Computed values

At the LDA on r²SCAN+rVV10 geometries level, a slab model of the orthorhombic Pca21 HfO2 (101) surface (free-standing, 8 cation layers) (polar axis along c, 1 O per surface replaced by 2 F each, per 36 Å² cell) (remark: not checked against measurements) shows an energy of the parent bulk crystal relative to the bulk monoclinic (P21/c) phase of 48.6 meV per cation.